{"compound": "bare Ir(111)", "system": "band of the rock of CH3 bonded to C (mixed with the bend of CH bonded to two C and Ir; 3 modes per cell) at the reacting site after the step Pt(MeCp)Me3 → Pt(MeCp)Me2* + Me*, 1.0 nm² cell", "method": "r²SCAN+rVV10", "remark": "such values missed their lab check in r2SCAN+rVV10; other bonds also changed, which the equation doesn't show; the product may have lower forms", "harmonic wavenumber of the band's lowest mode [cm-1]": 980, "harmonic wavenumber of the band's highest mode [cm-1]": 1018}